DFT results

1. zircon-type ZrSiO₄ (100)/cubic GaSb (110) heterojunction: r2SCAN+rVV10 with HSE06 band edges VBO (ZrSiO₄ − GaSb) -4.63 eV, CBO (ZrSiO₄ − GaSb) 1.25 eV
2. R-3m BaSiF6(10-10) on I41/a AgTcO4(112): r2SCAN+rVV10 work per unit area to separate the interface into two free surfaces 0.466 J/m2, shortest interatomic distance across the interface 2.43 Å, interface dipole 0.0778 eV